DFT results

At the DFT-r2SCAN level, the (001) surface of MgIn2O4 (space group Imma) (remark: may be polar) shows a surface energy γ of 1.51 J/m².
According to r2SCAN+rVV10, the O3SnZr(013) surface (space group Amm2, #38) has a surface energy γ of 1.18 J/m².
According to DFT-r2SCAN, the CrF40In8Mg7(011) surface (space group P-1, #2) has a surface energy γ of 0.74 J/m².
According to DFT-r2SCAN, the Co2GaGe(210) surface (space group Fm-3m, #225) has a surface energy γ of 1.54 J/m².